Compound & Space group & Case & Method & Remark & Result \\
\hline
amorphous mixed oxide of indium, gallium and zinc in the atomic proportions 1:4:1 & - & O atom (bonded to 3 Ga; 3.55 Å from the defect) at an O vacancy (charge +2; the missing O was bonded to 2 Ga and 1 Zn; nearest metals Ga at 2.2 Å, Zn at 2.5 Å, Ga at 2.9 Å, Ga at 3.0 Å and Ga at 3.2 Å) & r2SCAN & not checked against measurements; a learned potential made the glass; includes a lasting rearrangement of the glass; without the cell's charged background, about 0.2 eV higher per unit of positive charge; with the core hole its sign may differ & initial-state O 1s core-level binding energy shift relative to the O average in the defect-free film 0.81 eV; O 1s BE shift (initial state only, same atom, defective minus pristine) -0.09 eV \\
gas-phase metathesis reaction between V(N(CH$_3$)$_2$)4 and SiH$_2$Cl$_2$ yielding V(N(CH$_3$)$_2$)3Cl plus SiH$_2$ClN(CH$_3$)$_2$ & - & - & ωB97M-V//ωB97X-D3(BJ) & not checked against measurements; part of the path wasn't followed, so the barrier may be higher & ΔH‡(298 K) relative to separated reactants on the doublet surface 19.2 kJ/mol \\
amorphous InGaO_x (In/Ga = 2/1) & - & 10 O atoms (those within 4 Å of the defect) at interstitial H (charge -1; as H on metal; nearest metals In at 1.7 Å, In at 2.7 Å, In at 2.9 Å, In at 3.3 Å and In at 3.4 Å) & r2SCAN & not checked against measurements; a learned potential made the glass; usually not the lowest form at this charge; includes a lasting rearrangement of the glass; without the cell's charged background, about 0.2 eV higher per unit of positive charge & mean O 1s binding energy shift in the initial-state approximation, relative to the same atoms without the defect -0.16 eV \\
aqueous-phase reaction between SiH$_2$F(SiH$_3$) and S(O)$_2$(OH)(OOH) forming SiH$_2$F(OSiH$_3$) and H$_2$SO$_4$ & - & undissociated solutes at 1 mol L⁻¹ in pure water, no explicit solvent molecules & LC-ωPBE-D3(BJ)/SMD//B3LYP-D4 & checked against only a few measurements & ΔG$_{rxn}$ at 25 °C -549.5 kJ/mol \\
NbN & P-6m2, hexagonal & Mn dissolved, chemical potentials bounded by the elemental phases or spontaneous vacancy formation, competing compounds not considered & PBEsol on r2SCAN geometries & not checked against measurements & activation energy for interstitial diffusion at equilibrium under Nb-rich conditions, referenced to the most stable site 7.15 eV; activation energy for interstitial diffusion at equilibrium under N-rich conditions, referenced to the most stable site 9.81 eV \\
adsorbed C$_2$H$_6$ on bare Cu(100) & - & not dissociated, surface concentration 0.99E14 cm-2 & r2SCAN+rVV10 & - & E$_{def}$,surf 0.00 eV; adsorbate contribution to the deformation energy 0.01 eV; interaction energy between the deformed adsorbate and the deformed surface -0.32 eV; nonlocal correlation contribution to the adsorption energy (dispersion) -0.19 eV \\
3C-SiC & F-43m, cubic & Be-for-Si substitution, 3C polytype, charge -1, spin 1/2, about C3v symmetry, nucleus: Si with 4 C at 1.86 to 1.90 Å, 1.86 Å from the atom with the most spin, mean of 3 alike & PBEsol on HSE06 geometries & - & local spin population from Voronoi analysis 0.009 electrons \\
gaseous AlMe2(NEtMe) & - & name: (ethylmethylamido)dimethylaluminium & G0W0@ωB97X-D3(BJ)//ωB97X-D3(BJ) & not checked against measurements & electron binding energy of occupied level 14, numbered downward from the highest with degenerate levels taken together 21.5 eV; electron binding energy of occupied level 15, numbered downward from the highest with degenerate levels taken together 21.8 eV; electron binding energy of occupied level 16, numbered downward from the highest with degenerate levels taken together 23.7 eV; electron binding energy of occupied level 17, numbered downward from the highest with degenerate levels taken together 27.2 eV \\
regular-density glassy SiO$_2$ (structure created by bond switching) & - & reaction Si-O + HBr → Si-Br + H-O of one molecule with one Si-O bond, scissile bond of 1.63 Å chosen to give a low-energy product, attacked Si center 4-fold coordinated by O, departing O 2-fold by Si with a bond angle of 133° & r2SCAN+rVV10 & the glass is a bond-switching model & zero-point energy correction to the pre-reaction complex energy (relative to the free gas and the empty glass) 0.04 eV; ZPE correction to the reaction energy (from the gas-phase molecule and pristine glass) 0.13 eV \\
an N dangling bond (backed by two Ga and one Al) near the interface of Al2O3 on Al0.25Ga0.75N(0001) & - & 1.1 Å into the Al0.25Ga0.75N from interface 2, the N face, (000-1), of Al0.25Ga0.75N against Al2O3, total charge 0, reaction: N-H → bare N + H on a nearby anion & r2SCAN & one path at one site in one model; the end is hardly a minimum; not checked against measurements & reverse energy barrier 0.03 eV; reaction energy, ΔE 2.12 eV \\
near-interface P–H complex (P on the Si site) in Si$_3$N$_4$/Si(001) & - & in the silicon, 9.3 Å away from interface 1 & TASK & one site in one model; the passivant doesn't stay bonded at the defect; its depth differs with its charge; the same calculation in HSE06 missed its lab check & energy of the +1/0 charge transition level above the valence-band maximum of silicon 0.10 eV \\
initially bare hexagonal La2O3(0001), after replacing 1.7 O per nm² by 2 Cl each & - & 1.20 nm² cell & rev-vdW-DF2//r2SCAN+rVV10 & - & vacuum potential energy step change from the unmodified surface, relative to the deep-slab potential 1.16 eV \\
reaction Cu(acac)* + H* → Cu* + Hacac* on Al/Cu-terminated θ-CuAl2(101) & - & Hacac: acetylacetone (enol), acac: acetylacetonate & harmonic transition-state theory on RPBE//rev-vdW-DF2 & the surface itself rearranges; a lower path, on which other bonds change too, may exist; an earlier saddle may be higher & log10 of the forward reaction rate per site in s⁻¹ at unit coverages and 200 °C -1.9; log10 of the forward reaction rate per site in s⁻¹ at unit coverages and 300 °C 0.7; log10 of the forward reaction rate per site in s⁻¹ at unit coverages and 400 °C 2.5; log10 of the reverse rate coefficient in s⁻¹ per surface site at 300 °C, for unit coverages of the reacting species 12.0 \\
first-order saddle point on the gas-phase ligand-exchange pathway from NbH$_2$F$_3$ + SiH$_4$ to NbH$_3$F$_2$ + SiH$_3$F & - & reaction path with 2S+1 = 1 & ωB97X-D3(BJ) & - & modulus of the imaginary frequency ω‡ 194 cm⁻¹; additional inter-reactant Nb–Si bond distance 3.00 Å; Mayer bond order of the additional Nb–Si bond between the two reactants 0.27; Hirshfeld partial charge summed over the first reactant's atoms 0.01 e \\
aqueous [Hf(C$_6$H$_4$O$_2$)$_2$(OH)(H$_2$O)$_2$]⁻ ion & - & pentagonal bipyramidal, singlet, ligand bound by 4 phenolic O; ligand, in any protonation state: catecholate & ωB97M-V/SMD//B3LYP-D4 with 12 explicit outer waters & - & intrinsic atomic orbital charge summed over the explicit outer waters -0.25 e \\
gaseous NiCl2(tmeda) & - & name: dichloro(tetramethylethylenediamine)nickel & G0W0@ωB97X-D3(BJ)//ωB97X-D3(BJ) & not checked against measurements & electron binding energy of occupied level 19, numbered downward from the highest with degenerate levels taken together 13.3 eV; electron binding energy of occupied level 20, numbered downward from the highest with degenerate levels taken together 13.3 eV; electron binding energy of occupied level 21, numbered downward from the highest with degenerate levels taken together 13.6 eV; electron binding energy of occupied level 22, numbered downward from the highest with degenerate levels taken together 13.7 eV; electron binding energy of occupied level 23, numbered downward from the highest with degenerate levels taken together 13.7 eV; electron binding energy of occupied level 24, numbered downward from the highest with degenerate levels taken together 13.8 eV \\
TiC & Fm-3m, cubic & Pd-for-C substitution & PBEsol on r2SCAN geometries & not checked against measurements & dissolution energy of Pd with bulk Pd and diamond as reference states 4.51 eV \\
ordered Ga$_{0.125}$Al$_{0.875}$N & Cm, monoclinic & Ag-for-Al substitution, ordered alloy, Wyckoff position 2a, coordinated by 4 N at an average distance of 1.90 Å & DD-RSH-CAM & - & most positive thermodynamically stable charge state 1 e; lowest stable charge state -2 e \\
amorphous GaZnO_x (Ga/Zn = 1/5) & - & O atom (of a hydroxyl; neighbours Zn at 1.94 Å (which has 4 O), Zn at 2.01 Å (4 O), Zn at 2.10 Å (4 O); H at 0.994 Å; 0.99 Å from the defect) at interstitial H (charge +1; as a hydroxyl; nearest metals Zn at 2.5 Å, Ga at 2.5 Å, Zn at 2.5 Å, Zn at 2.6 Å and Zn at 2.7 Å) & r2SCAN with a full core hole & such values missed their lab check; a learned potential made the glass & O K-edge absorption onset shift relative to the same atom without the defect 1.87 eV; ΔE$_{centroid}$ (O K-edge XAS, relative to the same atom without the defect) 1.05 eV \\
trigonal LiNbO$_3$ & - & Mn-for-Nb substitution, chemical potentials referenced to the elemental phases & rev-vdW-DF2 with HSE06 band edges & not checked against measurements & defect formation energy at mid-gap 4.77 eV; most stable charge state with the Fermi level at midgap -1 e \\
F/a-HfO$_2$ at 6.7 F atoms nm⁻² & - & F atom (bonded to C; one of 2 alike) of intact adsorbed CHF3, coverage = 0.84/nm2 & PBEsol ΔSCF on r2SCAN+rVV10 geometries & not checked against measurements; one small patch, and a learned potential made the glass; the surface is metastable, as it has a lower form & F 1s binding energy shift relative to F bonded to C in gas-phase CHF$_3$ -0.15 eV \\
defect complex of N_O and H near the interface of amorphous SiO$_2$ on amorphous InGaZnO$_4$ & - & at a depth of 3.0 Å in amorphous InGaZnO$_4$ from interface 1 & r2SCAN & one site in one model; a metastable level in HSE06; the glass itself may hold the carrier; the passivant doesn't stay bonded at the defect; the same calculation in HSE06 missed its lab check & thermodynamic transition level ε(+1/0) relative to the valence band maximum of amorphous InGaZnO$_4$ 0.75 eV \\
amorphous mixed oxide of indium, gallium and zinc in the atomic proportions 1:1:2 & - & O atom (bonded to 2 In and 1 Ga; 3.00 Å from the defect) at an O vacancy (charge 0; the missing O was bonded to 2 In and 2 Zn; nearest metals Zn at 1.6 Å, In at 1.9 Å, In at 2.4 Å, Zn at 2.6 Å and Ga at 3.3 Å) & r2SCAN & such values missed their lab check; a learned potential made the glass & electric quadrupole coupling constant C_Q of the O-17 nucleus 4.34 MHz; quadrupole asymmetry parameter η 0.60 \\
H$_3$O⁺-driven hydrolytic Si–C bond breaking in aqueous solution for SiF$_3$–CH$_2$NH$_2$, a cluster model of an unexposed or plasma-treated low-k film & - & 1 M etchant, 3 more waters treated explicitly, associative channel & DLPNO-CCSD(T)/CBS//B3LYP-D4 plus ωB97M-V/SMD solvation & this method missed its lab check; the change with temperature is unreliable & base-10 logarithm of the per-bond Eyring rate in s⁻¹ at 80 °C and an etchant concentration of 1 mol L⁻¹ -7.0; base-10 logarithm of the per-bond Eyring rate in s⁻¹ at 160 °C and an etchant concentration of 1 mol L⁻¹ -3.5 \\
adsorbate-free Ir(111) & - & adsorbed product of the step O2 → O* + O* (O2 dissociates at its O-O bond), coverage = 0.98/nm2 & r2SCAN on r2SCAN+rVV10 geometries & the product may have lower forms & work function with the adsorbate present 5.72 eV \\
amorphous In-Ga-Zn oxide (In:Ga:Zn = 1:3:6) & - & Zn atom (neighbours O at 1.98, 2.02 and 2.03 Å; H at 1.69 Å; nearest metal Zn at 2.86 Å; 1.69 Å from the defect) at an O vacancy holding one H (charge -1; as H on metal; the missing O was bonded to 1 Ga and 3 Zn; nearest metals Zn at 1.5 Å, Ga at 1.7 Å, Zn at 2.0 Å, Zn at 2.3 Å and Ga at 3.5 Å) & r2SCAN & not checked against measurements; a learned potential made the glass; metals trap two of the electrons, and in HSE06 such forms are almost never as stable as charge +1; without the cell's charged background, about 0.2 eV higher per unit of positive charge; with the core hole its sign may differ & initial-state Zn 1s core-level binding energy shift relative to the Zn average in the defect-free film 0.67 eV; Zn 1s BE shift (initial state only, same atom, defective minus pristine) 0.28 eV \\
originally adsorbate-free Si(100) with buckled dimer rows in p(2×2) order, with 3.4 S nm⁻² added by adsorption & - & 1.18 nm^2 surface supercell & r2SCAN+rVV10 & a rebuilt layer, which a real surface needn't reach & mean net atomic charge (Bader) of added S with 2 Si neighbours -1.22 e; mean S-Si bond distance for added S coordinated to 2 Si 2.275 Å \\
hydroxylated wurtzite ZnO(10-10) with 3.0 terminal OH, 3.0 bridging OH and 3.0 H$_2$O per nm² & - & reaction O-H* + SiH2Cl2 → O-SiH2Cl* + HCl (first ligand exchange), periodic surface cell, 1.34 nm² & transition-state theory on r2SCAN+rVV10 & this method missed its lab check on barriers; a higher saddle may lie on the way & log10 r (r in s⁻¹ per free site), from the gas phase at 1 Torr and 200 °C 2.8; log10 r (r in s⁻¹ per free site), from the gas phase at 1 Torr and 300 °C 2.5; log10 r (r in s⁻¹ per free site), from the gas phase at 1 Torr and 400 °C 2.4; log₁₀ of the first-order rate constant for reaction from the adsorbed state, in s⁻¹, at 100 °C 1.6; log₁₀ of the first-order rate constant for reaction from the adsorbed state, in s⁻¹, at 200 °C 4.0; log₁₀ of the first-order rate constant for reaction from the adsorbed state, in s⁻¹, at 300 °C 5.6 \\
1 ML H(fcc)/Ru(0001) & - & Cl atom (bonded to Al; one of 2 alike) of intact adsorbed AlMeCl2, coverage = 0.99/nm2 & RPBE ΔSCF on r2SCAN+rVV10 geometries & not checked against measurements & core-level Cl 2p3/2 binding-energy shift (relative to Cl bonded to Al in gaseous AlMeCl2, after adding the adsorbate-free surface's work function) -2.93 eV \\
HF-induced cleavage of the Si-C bond of Si(OH)$_3$-C$_6$H$_5$ in water (cluster model of an as-deposited or plasma-treated low-k film) & - & explicit solvation by 3 extra waters, 1 molar etchant, direct channel, not via an adduct & LC-ωPBE-D3(BJ)/SMD//B3LYP-D4 & this method missed its lab check & G(reactant complex) − G(separated reactants) at 25 °C 10.1 kJ/mol; Gibbs free energy of the first transition state (H transfer) relative to the separated reactants at 25 °C 126.3 kJ/mol; free energy of the intermediate before bond cleavage with respect to the isolated reactants at 25 °C 101.3 kJ/mol; Gibbs energy of the second transition state relative to the separated reactants (Si-F forms and Si-C breaks, 25 °C) 129.2 kJ/mol; relative free energy of the product complex (PC) at 25 °C, with the sum of the isolated reactants set to zero -94.6 kJ/mol \\
Si(001)/SiO$_2$/HfO$_2$ stack & - & O atom (bonded to 2 Si at 1.61 to 1.65 Å with an angle of 148°; 2.2 Å from the defect's centre; 1.1 Å into the amorphous SiO2 from the Si/SiO2 interface at the channel's upper face) at an O vacancy (charge 0; 0.1 Å into the amorphous SiO2 from the Si/SiO2 interface at the channel's upper face) in a stack & PBEsol ΔSCF on HSE06 geometries & atoms' shifts narrowly missed their lab check; one small model of the interface & O 1s core-level shift (CLS) referenced to the mean binding energy within the a-SiO$_2$ on the channel's upper side in the absence of the defect -0.59 eV; initial-state term of the O 1s binding-energy shift relative to the average line in the amorphous SiO$_2$ on the channel's top face without the defect 0.03 eV; ΔE$_{FS}$(O 1s) relative to the mean line in defect-free amorphous SiO$_2$ on the channel's upper face -0.62 eV \\
two-HF pathway for Si–N cleavage in the Si(CH$_3$)$_3$-NHSiH$_3$ model of SiCN in aqueous solution & - & explicit solvation by 3 extra waters, 1 molar etchant in preassociated form, associative channel & LC-ωPBE-D3(BJ)/SMD//B3LYP-D4 & this method missed its lab check; ωB97M-V's Si-N barriers are far below those from measured etch rates & Gibbs free energy of activation ΔG‡ at 25 °C for the greatest climb from the reactants or any previously reached minimum 34.8 kJ/mol; log10 of the Eyring rate constant per bond (s⁻¹) at 25 °C and 1 M preassociated etchant 6.7 \\